DFT results

crystal  symmetry  case  functional  calculated energy gap [eV]
MoWS3Se  P3m1  1 + 1 superlattice  rev-vdW-DF2  0.69